Simulation summary

At the DFT-HSE06 level, Hf$_{6}$CNO [P312] (-4.5% strain applied along the [1$\bar{1}$00] axis) shows a volume of 15 Å³ per atom.

At the PET-OMAD-S+D3(BJ) (machine-learned potential) level, CuCa$_{2}$O$_{2}$I [R$\bar{3}$m] (remark: without LO-TO splitting) shows a highest zone-center phonon frequency of 651 cm⁻¹.

According to rMS-RPBEl, Ca$_{4}$SbCl$_{5}$ [Immm] has a volume of 30 Å³ per atom.

According to AM05, Cu4Al3GaGe4 [I4mm] has a density of states within about 0.4 eV of the Fermi level of 0.310 states/eV per atom.

According to DFT-PBEsol, NbNiSi [I4/mmm] has a bulk modulus of 219 GPa.

According to DFT-HSE06, SnPbSSe [R3m] (P = 1.5 GPa) has a calculated band gap of 0.2 eV.

According to DFT-PBEsol, ZrLaBa$_{2}$O$_{6}$ [C2/m] has an elastic Debye temperature of 348.1 K.

According to MACE-MPA-0 (machine-learned potential), germanium disulphide (GeS$_{2}$) [P4$_{2}$/nmc] (remark: doubtful: it includes the strain energy of another functional's geometry) has an energy relative to the I-42d structure of 71.30 meV/atom.

At the DFT-PBEsol level, CuAuHf [P4/nmm] shows a volume of 16 Å³ per atom.

At the MGGAC level, AuCoSr$_{2}$P$_{2}$ [P$\bar{6}$m2] shows a density of states within about 0.2 eV of the Fermi level of 0.539 states/eV per atom.

At the DFT-r2SCAN level, In$_{5}$MgO$_{8}$ [F$\bar{4}$3m] shows a formation energy of -1.9 eV per atom.

According to DFT (LDA), gamma-titanium monoaluminide [P4/mmm] has a density of states within about 0.2 eV of the Fermi level of 0.934 states/eV per atom, a mean Fermi velocity of 3.616 10⁵ m/s, a Drude plasma energy (mean over directions) of 4.867 eV, a Drude plasma energy (in the basal plane) of 5.042 eV, a Drude plasma energy (along c) of 4.494 eV and a resistivity times mean free path, ρλ (mean over directions) of 8.688 10⁻¹⁶ Ω m².